DFT results

amorphous InGaZnO4, O atom (bonded to 1 In and 3 Ga; to 1 In and 2 Ga without the defect; 2.76 Å from the defect) at an O vacancy (charge 0; the missing O was bonded to 2 Ga and 1 Zn; nearest metals Ga at 1.1 Å, Zn at 2.1 Å, Ga at 2.8 Å, Ga at 3.0 Å and Ga at 3.2 Å) | HSE06 on r2SCAN geometries (remark: such values missed their lab check; a learned potential made the glass; the sign means little, as η is near 1) | oxygen-17 quadrupolar coupling C_Q 1.07 MHz